Simulation summary

Within DFT-r2SCAN, BaSrTlTaO6 (space group F-43m) is found to have a formation enthalpy of -2.63 eV/atom.
Within AM05, BaPt2B2C (space group I4/mmm) (remark: doubtful: it includes the strain energy of another functional's geometry) is found to have a formation enthalpy of -0.36 eV/atom.
Within DFT-HSE06, Al2 Mn7 (space group P-3m1) (remark: doubtful) is found to have a formation enthalpy of 0.05 eV/atom.
Within DFT-HSE06, Rh3 Zn1 (space group P4/mmm) is found to have a formation enthalpy of -0.20 eV/atom.